crystal  space group  case  functional  remark  result
Ti4Si2CN  P-3m1  substitutional gallium impurity at the silicon site (GaSi), 1/8 substitution  r²SCAN  -  substitution energy -0.06 eV
Rb2SrCdAs2  P-4m2  neutral cadmium-on-strontium antisite defect (CdSr), supercell size: 24 atoms  DD-r2SCANH  -  calculated maximum bandgap in the neighbourhood of the Fermi energy 1.266 eV; calculated E_gap (HOMO-LUMO) 1.266 eV
Hf3ZrBi2P2  P3m1  -  LDA  -  heat of formation -0.97 eV/atom
Ti5GaSb2  I4/mcm  neutral gallium-on-titanium antisite defect (GaTi) (6-fold site), supercell size: 32 atoms  HISS  -  DOS near E_F (about ±0.4 eV) 0.453 states/eV per atom
CaIn2Bi2  P6_3/mmc  -  HSE06  -  calculated band gap 0.00 eV
Gd2CoAl4Ge2 (101) surface  I4/mmm  film 8.0 angstroms in thickness  PBEsol  -  DOS near E_F (about ±0.2 eV) 0.628 states/eV per atom; spin polarization ratio near the Fermi energy -10.84 %; largest local magnetic moment (spin contribution) 7.066 μB
V3Cu2  I4/mmm  -  PET-OMat-S (machine-learned potential)  -  Voigt–Reuss–Hill shear modulus 57.51 GPa; VRH Young's modulus 154.6 GPa; C11 235.2 GPa; C12 145.8 GPa; C13 115.4 GPa; C33 260.6 GPa
Hf2Pd9Bi  P4/mmm  neutral palladium monovacancy (VPd) (site 3 of 4), supercell size: 24 atoms  r²SCAN  -  mean outward displacement of first-shell atoms from the defect site -0.036 Å; max. displacement of host atoms 0.068 Å
Cs2SrSn2Se4  C2/m  neutral tin-on-selenium antisite defect (SnSe) (7-fold site), supercell size: 27 atoms  HSE06  -  calculated maximum bandgap in the neighbourhood of the Fermi energy 0.730 eV; calculated E_gap (HOMO-LUMO) 0.730 eV; net μ_spin per cell 2 μB; largest local magnetic moment (spin contribution) 0.651 μB
Au5Al  -  (10-10) slab, ~13 Å thick ({11-20} of the parent hexagonal lattice)  r²SCAN  doubtful  vacuum work function 4.99 eV
CuAl2-type iron distannide  -  substitutional rhenium impurity at the iron site (ReFe), 1/8 substitution  PBEsol  not the ground state  DOS near E_F (about ±0.4 eV) 0.607 states/eV per atom; spin polarization ratio near the Fermi energy -27.21 %; net μ_spin per cell 10.58 μB; largest local magnetic moment (spin contribution) 1.780 μB
Ge2Si7C  Imm2  -  PET-MAD-S 1.6+D3(BJ) (machine-learned potential)  -  heat of formation 0.20 eV/atom
Mg2Pt3Ga2  R-3m  neutral Pt-on-Mg antisite, 28-atom cell  HSE06  -  DOS near E_F (about ±0.4 eV) 0.259 states/eV per atom
WMoRuIr  Pmmm  -  HSE06  -  DOS near E_F (about ±0.4 eV) 0.597 states/eV per atom
Ca6GeO8  Fm-3m  neutral germanium self-interstitial (Ge_i), supercell size: 30 atoms  r²SCAN  -  net μ_spin per cell 0.000 μB; largest local magnetic moment (spin contribution) 0.000 μB
Tl3PO4 (thallous phosphate)  P6_3  -  HSE06  -  calculated maximum bandgap in the neighbourhood of the Fermi energy 3.454 eV; calculated E_gap (HOMO-LUMO) 3.454 eV
Pd5Sn  R32  -  HISS+SOC  -  DOS near E_F (about ±0.4 eV) 0.386 states/eV per atom
SnZnTe2  P6_3mc  -  r2SCAN+D3(BJ)  -  unit-cell edge length a 4.254 Å; cell length c 16.91 Å; density 5.505 g cm⁻³; mean nearest-neighbour distance 2.699 Å; average interlayer distance d 8.454 Å
kaliochalcite (KH3Cu2S2O10)  -  substitutional lithium impurity at the copper site (LiCu), 1/4 substitution  r2SCAN+D3(BJ)  -  net μ_spin per cell 4 μB; largest local magnetic moment (spin contribution) 0.969 μB
Sc4BiSe3  Pmmm  neutral Se interstitial, 32-atom cell, from the pure elements  r²SCAN  -  formation energy 1.48 eV
MgMnAu2  -  (110) slab, around 9 angstroms thick, outermost magnesium swapped out for zinc  PBEsol  -  largest local magnetic moment (spin contribution) 4.157 μB
NbPd5  C2/m  -  rev-vdW-DF2  -  DOS near E_F (about ±0.4 eV) 0.806 states/eV per atom
Pb4Cd2S3Se3 (010) surface  C2/m  film 12.4 angstroms in thickness  PBEsol  -  electron affinity χ 3.62 eV
MgHgZnS3 (010) surface  Imm2  film 8.0 angstroms in thickness  PBEsol  -  calculated lowest direct band-gap energy E_dir 1.590 eV
gupeiite (triiron silicide)  -  substitutional bismuth impurity at the iron site (BiFe) (next to 8 Fe), 1/24 substitution  AM05  -  DOS near E_F (about ±0.4 eV) 0.943 states/eV per atom; spin polarization ratio near the Fermi energy 0.27 %; net μ_spin per cell 35.72 μB; largest local magnetic moment (spin contribution) 2.621 μB
scheelite-type yttrium orthovanadate  I4_1/a  substitutional hydrogen impurity at the oxygen site (H_O), x_H = 12.5%  PBEsol  -  net μ_spin per cell 1 μB; largest local magnetic moment (spin contribution) 0.653 μB
fluorite-type PtSn2  Fm-3m  -  LAK  doubtful  DOS near E_F (about ±0.4 eV) 0.354 states/eV per atom
NbNi2 (001) surface  I4/mmm  film 11.7 angstroms in thickness  WC  doubtful: the average over energy may be far from the value at the Fermi level itself, and can even change the other way  DOS near E_F (about ±0.2 eV) 0.800 states/eV per atom
In2Sb2Se3Te3  C2/m  -  rVV10  -  bulk modulus B 36 GPa
Hf6C5O (010) surface  C2/m  film 9.8 angstroms in thickness  HSE06  -  vacuum work function 3.58 eV
Pb3CdS2Se2  R-3m  substitutional silver impurity at the cadmium site (AgCd), 1/4 substitution  r²SCAN  -  unit-cell edge length a 4.192 Å; cell length c 41.10 Å; doped-site bond distance d_avg, averaged over the 6 nearest neighbours 2.856 Å; relative variation of the volume per atom -0.700 %
CrFe4Ir4  I4/mmm  -  r²SCAN  doubtful: two programs disagree under PBEsol  net spin moment 1.14 μB per atom